{"formula": "InGaZnO₄ in the amorphous phase", "case": "O atom (bonded to 2 In, 1 Ga and 1 Zn; 3.16 Å from the defect) (the higher in coupling of 2 such) at an O vacancy holding one H (charge -1; as H on metal; the missing O was bonded to 1 Ga and 3 Zn; nearest metals Zn at 1.8 Å, Zn at 1.9 Å, Zn at 2.0 Å, Ga at 3.0 Å and In at 3.3 Å)", "xc": "HSE06 on r2SCAN geometries", "remark": "such values missed their lab check; a learned potential made the glass; it may ionize in a larger cell; metals trap two of the electrons, and in HSE06 such forms are almost never as stable as charge +1", "¹⁷O C_Q [MHz]": 2.78}